## K₂P₂S₇V in C2/m
r2SCAN+rVV10 results
electron effective mass at 24° from the normal to the ab plane: 6.4 m0
electron effective mass along [010]: 20 m0
conduction-band effective mass along the [101̄] axis: 44 m0

## Cl₅PaPu in P2₁/m
r2SCAN+rVV10 results
average volume of protactinium atoms by Bader partitioning: 22.5 Å3
average volume of plutonium atoms by Bader partitioning: 21.0 Å3
average volume of chlorine atoms by Bader partitioning: 27.3 Å3

## AsNbO₆Sr in P312
DFT (r2SCAN) results
nearest-neighbour As–O distance: 1.84 Å
nearest-neighbour Nb–O distance: 1.99 Å
nearest-neighbour Sr–O distance: 2.55 Å

## Au₂GaLaMg in I4̄m2
DFT (r2SCAN) results
plasma frequency: 5.10 eV
vF,rms: 6.08 ×10⁵ m/s
product of electrical resistivity ρ and carrier mean free path λ: 11.9 ×10⁻¹⁶ Ω m²
lowest free-carrier plasma energy: 4.33 eV
plasma frequency along the direction where it is highest: 5.45 eV
ρ × λ (best axis): 10.2 ×10⁻¹⁶ Ω m²

## ZrTi3Fe4 in P4/mmm
DFT (r2SCAN) results
ratio of absorption cross-section to particle volume for a small sphere suspended in water at wavelengths of 400 to 700 nm: 12 μm²/μm³
ratio of absorption cross-section to particle volume for a small sphere suspended in water at wavelengths of 700 to 1350 nm: 6.5 μm²/μm³

## L21 HfInRh₂
DFT (r2SCAN) results
ε″ (interband, 0.5 eV): 4.1
ε″ (interband, 0.75 eV): 7.6
ε″ (interband, 1 eV): 13
ε″ (interband, 1.25 eV): 23
ε″ (interband, 1.5 eV): 19
ε″ (interband, 2 eV): 14

## NiPd₃Sb₂ in Ibam
DFT (r2SCAN) results
3d-projected electron count per Ni site in the occupied bands: 8.9
mean energy of the filled nickel 3d states measured from the Fermi level: -1.88 eV
4d-projected electron count per Pd site in the occupied bands: 9.4
mean energy of the filled palladium 4d states measured from the Fermi level: -3.28 eV
5s-projected electron count per Sb site in the occupied bands: 1.6
mean energy of the filled antimony 5s states measured from the Fermi level: -10.13 eV

## CoPu₂RbS₄ in Cmcm
DFT (r2SCAN) results
average partial charge on rubidium by Bader partitioning: 0.81 e
average partial charge on cobalt by Bader partitioning: 0.64 e
average partial charge on plutonium by Bader partitioning: 1.76 e
average partial charge on sulfur by Bader partitioning: -1.24 e